With r2SCAN+rVV10, we obtain for trigonal BrLaPd [P3̄m1, no. 164] a nearest-neighbour spacing d(Pd–Pd) of 2.66 Å, a shortest La–Pd bond length of 2.96 Å and a shortest La–Br bond length of 3.12 Å.
Calculations on tetragonal Ba₆HfS₁₄Zn₆ [I4/mcm, no. 140] with r²SCAN yield a shortest Zn–S bond length of 2.29 Å, a shortest Hf–S bond length of 2.46 Å and a shortest Ba–S bond length of 3.14 Å.
Calculations on Ti2TaPd [P4/mmm] with r²SCAN yield a shortest Ti–Pd bond length of 2.76 Å and a shortest Ti–Ta bond length of 2.79 Å.
With r²SCAN, we obtain for BaPdPtAl2 [P4/nmm] a shortest Pd–Al bond length of 2.55 Å, a shortest Pt–Al bond length of 2.60 Å and a shortest Ba–Pd bond length of 3.39 Å.
With r²SCAN, we obtain for cubic H₆IrK₂Na [Fm3̄m, no. 225] a shortest Ir–H bond length of 1.68 Å, a shortest Na–H bond length of 2.33 Å and a shortest K–H bond length of 2.85 Å.
With r²SCAN, we obtain for SrLa2Ir9 [R-3m] a nearest-neighbour spacing d(Ir–Ir) of 2.58 Å, a shortest La–Ir bond length of 3.12 Å and a shortest Sr–Ir bond length of 3.12 Å.
With r2SCAN+rVV10, we obtain for orthorhombic Ag₃RbSe₅Sm₂ [Cmcm, no. 63] a shortest Ag–Se bond length of 2.62 Å, a shortest Sm–Se bond length of 2.89 Å and a shortest Rb–Se bond length of 3.45 Å.
Calculations on tetragonal Co₂GaNb₂ [P4/mbm, no. 127] with r²SCAN yield a shortest Nb–Co bond length of 2.47 Å and a shortest Co–Ga bond length of 2.68 Å.
Calculations on triclinic C₁₂H₈N₄O₉ [P1̄, no. 2] with r2SCAN+rVV10 yield a shortest H–O bond length of 1.02 Å, a shortest H–N bond length of 1.03 Å, a shortest C–H bond length of 1.08 Å, a shortest C–O bond length of 1.22 Å, a shortest O–N bond length of 1.23 Å and a nearest-neighbour spacing d(C–C) of 1.37 Å.
Calculations on tetragonal Ac₂O₅Tc [I4/m, no. 87] with r²SCAN yield a shortest Tc–O bond length of 1.92 Å and a shortest Ac–O bond length of 2.49 Å.
With r²SCAN, we obtain for Sr2Mg3 [Fdd2] a nearest-neighbour spacing d(Mg–Mg) of 3.05 Å and a shortest Sr–Mg bond length of 3.58 Å.
With r²SCAN, we obtain for Y4GaC2S [P-6m2] a shortest Y–C bond length of 2.50 Å, a shortest Y–S bond length of 2.84 Å and a shortest Y–Ga bond length of 3.26 Å.
With r²SCAN, we obtain for monoclinic PPtZr₂ [P2₁/m, no. 11] a shortest Pt–P bond length of 2.53 Å, a shortest Zr–P bond length of 2.69 Å and a shortest Zr–Pt bond length of 2.73 Å.
With r2SCAN+U, we obtain for Li8CoO5F [P1] a shortest Co–O bond length of 1.80 Å, a shortest Li–O bond length of 1.85 Å and a shortest Li–F bond length of 2.01 Å.
Calculations on monoclinic C₆Ti₅W [C2/m, no. 12] with r²SCAN yield a shortest W–C bond length of 2.15 Å and a shortest Ti–C bond length of 2.16 Å.
Calculations on tetragonal BCl₄Rb [P4̄2₁c, no. 114] with r2SCAN+rVV10 yield a shortest B–Cl bond length of 1.86 Å and a shortest Rb–Cl bond length of 3.38 Å.
Calculations on Sc4Sb3 [C2/m] with r²SCAN yield a shortest Sc–Sb bond length of 2.84 Å.
Calculations on rhombohedral CeDy₃K₃Se₈ [R3̄m, no. 166] with r2SCAN+rVV10 yield a shortest Ce–Se bond length of 2.86 Å, a shortest Dy–Se bond length of 2.86 Å and a shortest K–Se bond length of 3.28 Å.
Calculations on monoclinic O₆PuScSr₂ [P2₁/c, no. 14] with r²SCAN yield a shortest Sc–O bond length of 2.11 Å, a shortest Pu–O bond length of 2.13 Å and a shortest Sr–O bond length of 2.51 Å.
With r²SCAN, we obtain for orthorhombic PtSn₃V₁₂ [Pmmm, no. 47] a nearest-neighbour spacing d(V–V) of 2.32 Å, a shortest V–Pt bond length of 2.68 Å and a shortest V–Sn bond length of 2.74 Å.
With r2SCAN+U, we obtain for rhombohedral HfMg₂MnO₆ [R3, no. 146] a shortest Mn–O bond length of 1.90 Å, a shortest Hf–O bond length of 2.02 Å and a shortest Mg–O bond length of 2.02 Å.
Calculations on orthorhombic Am₃O₇Ta [Cmcm, no. 63] with r²SCAN yield a shortest Ta–O bond length of 1.99 Å and a shortest Am–O bond length of 2.27 Å.
With r²SCAN, we obtain for Sr4AgZn [P4/mmm] a shortest Sr–Zn bond length of 3.37 Å and a shortest Sr–Ag bond length of 3.38 Å.
Calculations on rhombohedral Be₉Ta₂Ti [R3̄m, no. 166] with r²SCAN yield a nearest-neighbour spacing d(Be–Be) of 2.16 Å, a shortest Ta–Be bond length of 2.59 Å and a shortest Ti–Be bond length of 2.62 Å.